Sn4Ni4Cu6AgIn [#12] by PET-OMat-S (machine-learned potential) (remark: doubtful: the cell and its end members may not have kept one structure) → mixing energy relative to AgCu3Ni2Sn2 and InCu3Ni2Sn2 in the R-3m structure 17.02 meV/atom